{"formula": "Hf2V2N3", "sg": "I4/mmm", "xc": "PBEsol", "DOS within ~0.2 eV of EF [states/eV per atom]": 0.528, "Hill-averaged shear modulus GH [GPa]": 152.1, "VRH-averaged elastic modulus E [GPa]": 379.1, "c11 [GPa]": 559.3, "c12 [GPa]": 77.41, "c13 [GPa]": 131.8}
{"formula": "rock-salt InAs", "sg": "Fm-3m", "xc": "SevenNet-0 (machine-learned potential)", "highest phonon frequency at q = 0 for the cell used in the calculation [cm^-1]": 123.5}